Simulation summary

1. TiWAl2Sn2 in Cc, no. 9: PBEsol mean distance from Sn to its 15 nearest neighbours 3.232 Å, mean distance from Al to its 15 nearest neighbours 3.232 Å
2. TiWAlSn3 in Cc, no. 9: PBEsol mean distance from Sn to its 15 nearest neighbours 3.255 Å, mean distance from Al to its 15 nearest neighbours 3.251 Å